We ran DFT-r2SCAN on the (100) surface of AmOCl (space group P4/nmm) (7.9 Å film) and found that its valence band maximum below the vacuum level is 4.19 eV. When the point defect S_As in BaCuAs (space group I4_1md) (1 of 10 replaced) is calculated with DFT-r2SCAN, the energy of substitution is -0.57 eV. We ran DFT-PBEsol on Mn2CoNi (space group I-4m2) (remark: doubtful) and found that its volume is 10.7 Å^3/atom. We ran DFT-PBEsol on the point defect V_Si^{0} (site 6 of 8) in Ir3PtNi4Si8 (space group Pm) (32-site supercell) and found that its density of states N(E) averaged over approximately E_F ± 0.4 eV is 0.337 states/eV per atom.